Within PBEsol, α-KHF2 [I4/mcm] is found to have a second-order elastic constant C33 of 48.62 GPa, a second-order elastic constant C44 of 11.19 GPa, a ν_VRH of 0.280, a longitudinal wave velocity of the polycrystalline aggregate of 4.489 km s⁻¹, a transverse sound velocity vt of the polycrystalline aggregate of 2.480 km s⁻¹ and a Debye temperature from elastic constants of 347.5 K.

Within PBEsol, C₆HfTa₃V₂ [P4mm] is found to have a second-order elastic constant C33 of 689.9 GPa, a second-order elastic constant C44 of 178.9 GPa, a ν_VRH of 0.215, a longitudinal wave velocity of the polycrystalline aggregate of 7.146 km s⁻¹, a transverse sound velocity vt of the polycrystalline aggregate of 4.308 km s⁻¹ and a Debye temperature from elastic constants of 647.3 K.

Within PBEsol, MgScHf2N [P4/mmm] is found to have a second-order elastic constant C33 of 213.2 GPa, a second-order elastic constant C44 of 83.76 GPa, a polarization-averaged intraband plasma energy of 4.005 eV, an in-plane Drude plasma frequency of 3.914 eV, an ωp ∥ c of 4.181 eV and an orientation-averaged ρλ product of 14.95 10⁻¹⁶ Ω m².

As₃CuZr₂ [P4̄m2] was studied in HSE06, where its second-order elastic constant C33 equals 192.7 GPa, its second-order elastic constant C44 equals 26.38 GPa, its ν_VRH equals 0.317, its longitudinal wave velocity of the polycrystalline aggregate equals 5.123 km s⁻¹, its transverse sound velocity vt of the polycrystalline aggregate equals 2.652 km s⁻¹ and its Debye temperature from elastic constants equals 335.2 K.

Within PBEsol, CdCs₂O₂ [I4/mmm] is found to have a second-order elastic constant C33 of 57.44 GPa, a second-order elastic constant C44 of 7.11 GPa, a ν_VRH of 0.338, a longitudinal wave velocity of the polycrystalline aggregate of 2.713 km s⁻¹, a transverse sound velocity vt of the polycrystalline aggregate of 1.341 km s⁻¹ and a Debye temperature from elastic constants of 148.2 K.

Within PBEsol, CuIn₅S₄Se₄ [P4̄2m] is found to have a second-order elastic constant C33 of 45.70 GPa, a second-order elastic constant C44 of 23.90 GPa, a ν_VRH of 0.271, a longitudinal wave velocity of the polycrystalline aggregate of 3.335 km s⁻¹, a transverse sound velocity vt of the polycrystalline aggregate of 1.868 km s⁻¹ and a Debye temperature from elastic constants of 209.8 K.

AgZn2GaO4 [I-42m] was studied in PBEsol, where its second-order elastic constant C33 equals 138.3 GPa, its second-order elastic constant C44 equals 23.59 GPa, its ν_VRH equals 0.420, its longitudinal wave velocity of the polycrystalline aggregate equals 5.179 km s⁻¹, its transverse sound velocity vt of the polycrystalline aggregate equals 1.923 km s⁻¹ and its Debye temperature from elastic constants equals 279.9 K.

BaIn₂O₆Pb [R3̄] was studied in PBEsol, where its second-order elastic constant C33 equals 117.2 GPa, its second-order elastic constant C44 equals 22.34 GPa, its ν_VRH equals 0.302, its longitudinal wave velocity of the polycrystalline aggregate equals 4.584 km s⁻¹, its transverse sound velocity vt of the polycrystalline aggregate equals 2.443 km s⁻¹ and its Debye temperature from elastic constants equals 313.8 K.

BaPtZr [P4/nmm] was studied in PBEsol, where its second-order elastic constant C33 equals 69.81 GPa, its second-order elastic constant C44 equals 14.36 GPa, its polarization-averaged intraband plasma energy equals 3.758 eV, its in-plane Drude plasma frequency equals 4.036 eV, its ωp ∥ c equals 3.128 eV and its orientation-averaged ρλ product equals 15.00 10⁻¹⁶ Ω m².

As₂In₃ [R3̄m] was studied in PBEsol, where its second-order elastic constant C33 equals 86.03 GPa, its second-order elastic constant C44 equals 27.02 GPa, its ν_VRH equals 0.306, its longitudinal wave velocity of the polycrystalline aggregate equals 3.645 km s⁻¹, its transverse sound velocity vt of the polycrystalline aggregate equals 1.925 km s⁻¹ and its Debye temperature from elastic constants equals 222.9 K.

Al₂Au₂BaMg [P3̄m1] was studied in PBEsol, where its second-order elastic constant C33 equals 95.05 GPa, its second-order elastic constant C44 equals 22.30 GPa, its ν_VRH equals 0.290, its longitudinal wave velocity of the polycrystalline aggregate equals 3.798 km s⁻¹, its transverse sound velocity vt of the polycrystalline aggregate equals 2.064 km s⁻¹ and its Debye temperature from elastic constants equals 242.3 K.

Within PBEsol, BaCd₂ [P6/mmm] is found to have a second-order elastic constant C33 of 18.17 GPa, a second-order elastic constant C44 of 12.39 GPa, a ν_VRH of 0.303, a longitudinal wave velocity of the polycrystalline aggregate of 2.473 km s⁻¹, a transverse sound velocity vt of the polycrystalline aggregate of 1.314 km s⁻¹ and a Debye temperature from elastic constants of 139.9 K.

Within CAM-B3LYP, LiNi2IO6 [R3] is found to have a second-order elastic constant C33 of 174.4 GPa, a second-order elastic constant C44 of 43.76 GPa, a largest local magnetic moment (spin contribution) of 1.749 μB, a ν_VRH of 0.267, a longitudinal wave velocity of the polycrystalline aggregate of 5.900 km s⁻¹ and a transverse sound velocity vt of the polycrystalline aggregate of 3.325 km s⁻¹.

Within PBEsol, H₂HfSe [R3m] is found to have a second-order elastic constant C33 of 258.2 GPa, a second-order elastic constant C44 of 57.29 GPa, a ν_VRH of 0.226, a longitudinal wave velocity of the polycrystalline aggregate of 4.843 km s⁻¹, a transverse sound velocity vt of the polycrystalline aggregate of 2.881 km s⁻¹ and a Debye temperature from elastic constants of 419.4 K.

Within PBEsol, Zr2Ti2Ru [R-3m] is found to have a second-order elastic constant C33 of 223.0 GPa, a second-order elastic constant C44 of 63.29 GPa, a ν_VRH of 0.302, a longitudinal wave velocity of the polycrystalline aggregate of 5.528 km s⁻¹, a transverse sound velocity vt of the polycrystalline aggregate of 2.944 km s⁻¹ and a Debye temperature from elastic constants of 374.7 K.

Within r2SCAN, CLu₅ [R3̄m] is found to have a second-order elastic constant C33 of 122.3 GPa, a second-order elastic constant C44 of 18.30 GPa, a ν_VRH of 0.265, a longitudinal wave velocity of the polycrystalline aggregate of 3.136 km s⁻¹, a transverse sound velocity vt of the polycrystalline aggregate of 1.772 km s⁻¹ and a Debye temperature from elastic constants of 200.7 K.

Within PBEsol, CaInN [P4/nmm] is found to have a second-order elastic constant C33 of 174.4 GPa, a second-order elastic constant C44 of 56.36 GPa, a ν_VRH of 0.259, a longitudinal wave velocity of the polycrystalline aggregate of 5.078 km s⁻¹, a transverse sound velocity vt of the polycrystalline aggregate of 2.894 km s⁻¹ and a Debye temperature from elastic constants of 366.5 K.

Zr2BTe [P63/mmc] was studied in PBEsol, where its second-order elastic constant C33 equals 244.4 GPa, its second-order elastic constant C44 equals 118.1 GPa, its ν_VRH equals 0.229, its longitudinal wave velocity of the polycrystalline aggregate equals 5.809 km s⁻¹, its transverse sound velocity vt of the polycrystalline aggregate equals 3.444 km s⁻¹ and its Debye temperature from elastic constants equals 427.8 K.

CaHf₂Pt₂ [I4/mmm] was studied in HSE06, where its second-order elastic constant C33 equals 150.1 GPa, its second-order elastic constant C44 equals 34.24 GPa, its ν_VRH equals 0.338, its longitudinal wave velocity of the polycrystalline aggregate equals 3.882 km s⁻¹, its transverse sound velocity vt of the polycrystalline aggregate equals 1.922 km s⁻¹ and its Debye temperature from elastic constants equals 226.8 K.

Cu2ZnCl4 [P-42m] was studied in GFN1-xTB (tight binding), where its second-order elastic constant C33 equals 38.41 GPa, its second-order elastic constant C44 equals 12.41 GPa, its ν_VRH equals 0.350, its longitudinal wave velocity of the polycrystalline aggregate equals 3.221 km s⁻¹, its transverse sound velocity vt of the polycrystalline aggregate equals 1.547 km s⁻¹ and its Debye temperature from elastic constants equals 182.0 K.

C₂NbTa₂ [R3̄m] was studied in PBEsol, where its second-order elastic constant C33 equals 508.1 GPa, its second-order elastic constant C44 equals 161.2 GPa, its polarization-averaged intraband plasma energy equals 5.096 eV, its in-plane Drude plasma frequency equals 4.493 eV, its ωp ∥ c equals 6.126 eV and its orientation-averaged ρλ product equals 12.85 10⁻¹⁶ Ω m².

Within PBEsol, CaRu₂Si₂Y [P4mm] is found to have a second-order elastic constant C33 of 108.0 GPa, a second-order elastic constant C44 of 39.29 GPa, a polarization-averaged intraband plasma energy of 2.852 eV, an in-plane Drude plasma frequency of 3.081 eV, an ωp ∥ c of 2.327 eV and an orientation-averaged ρλ product of 19.70 10⁻¹⁶ Ω m².

Ge₆SSe₄Te [P3m1] was studied in PBEsol, where its second-order elastic constant C33 equals 56.39 GPa, its second-order elastic constant C44 equals 36.70 GPa, its ν_VRH equals 0.235, its longitudinal wave velocity of the polycrystalline aggregate equals 3.965 km s⁻¹, its transverse sound velocity vt of the polycrystalline aggregate equals 2.333 km s⁻¹ and its Debye temperature from elastic constants equals 274.0 K.

CuHfSn [P6̄m2] was studied in PBEsol, where its second-order elastic constant C33 equals 180.4 GPa, its second-order elastic constant C44 equals 76.13 GPa, its polarization-averaged intraband plasma energy equals 2.149 eV, its in-plane Drude plasma frequency equals 2.057 eV, its ωp ∥ c equals 2.322 eV and its orientation-averaged ρλ product equals 33.69 10⁻¹⁶ Ω m².